DFT results

Compound & Space group & System & Method & Remark & A_iso(⁶¹Ni) [MHz] \\
\hline
HfO4Si & I41/amd & nickel on the hafnium site (Ni_Hf), charge -1, spin 3/2, about Cs symmetry, nucleus: Ni with 6 O at 1.99 to 2.13 Å, part of the defect and with the most spin & DD-PBE0 on HSE06 geometries & transition-metal guests' couplings missed their lab check; much of the isotropic part may be the PAW potential's error; the orbital term is left out, and may be large & 74.5 \\